First-principles data

Compound, Theory, Result
MgCu2(100) [Fd-3m] on an AlF3(01-12) [R-3c] substrate, r²SCAN+rVV10, shortest interfacial contact distance 1.96 Å; dipole-induced potential shift at the interface -2.12 eV
C(0001) [P6_3/mmc] on an AlInN2(010) [Pmc2_1] [wurtzite (10-10)] substrate, r²SCAN+rVV10, shortest interfacial contact distance 3.14 Å; dipole-induced potential shift at the interface -0.803 eV
"Fm-3m Ag(110) on P42/mnm GeO2(110), fit 2", r²SCAN+rVV10, shortest interfacial contact distance 2.23 Å; dipole-induced potential shift at the interface -1.51 eV
Pnnm CuSe2(101) on Pbcn MgTe2O5(110), r²SCAN+rVV10, shortest interfacial contact distance 2.30 Å; dipole-induced potential shift at the interface -0.137 eV
Nb5Ge3(101) [I4/mcm] on a LaNbO4(010) [C2/c] substrate, r²SCAN+rVV10, shortest interfacial contact distance 2.01 Å; dipole-induced potential shift at the interface 0.704 eV
Mg(0001) [P6_3/mmc] on a Mg2GeO4(110) [Fd-3m] substrate, r²SCAN+rVV10, shortest interfacial contact distance 1.97 Å; dipole-induced potential shift at the interface -0.451 eV
Au(100) [Fm-3m] on a BaZrO3(100) [Pm-3m] substrate, r²SCAN+rVV10, shortest interfacial contact distance 2.55 Å; dipole-induced potential shift at the interface 1.50 eV
Pd(111) [Fm-3m] on a Na3P(0001) [P6_3/mmc] substrate, r²SCAN+rVV10, shortest interfacial contact distance 2.49 Å; dipole-induced potential shift at the interface 3.54 eV
Au(111) [Fm-3m] on a CdAs2O6(10-10) [P-31m] substrate, r²SCAN+rVV10, shortest interfacial contact distance 2.45 Å; dipole-induced potential shift at the interface -0.788 eV
Ag(110) [Fm-3m] on a HfGeTe4(010) [Cmc2_1] substrate, r²SCAN+rVV10, shortest interfacial contact distance 2.75 Å; dipole-induced potential shift at the interface -0.378 eV
Cr2AlC(0001) [P6_3/mmc] on a CdSe(10-10) [P6_3mc] substrate, r²SCAN+rVV10, shortest interfacial contact distance 2.40 Å; dipole-induced potential shift at the interface -0.283 eV
Hf3AlN(001) [Cmcm] on a SrGa4O7(110) [C2/c] substrate, r²SCAN+rVV10, shortest interfacial contact distance 1.84 Å; dipole-induced potential shift at the interface 0.987 eV
"NiSi3P4(102) [I-42m] on an AlAsO4(10-12) [P3_121] substrate, fit 2", r²SCAN+rVV10, shortest interfacial contact distance 1.59 Å
P4/mmm FePt(001) on I-4 ZnGa2Se4(100), r²SCAN+rVV10, shortest interfacial contact distance 2.44 Å; dipole-induced potential shift at the interface -1.33 eV
I4/mcm CuAl2(101) on Pm-3m RbAu(110), r²SCAN+rVV10, shortest interfacial contact distance 2.52 Å; dipole-induced potential shift at the interface 2.22 eV
TiN(100) [Fm-3m] on a HgCdO2(100) [C2/m] substrate, r²SCAN+rVV10, shortest interfacial contact distance 1.76 Å; dipole-induced potential shift at the interface -1.73 eV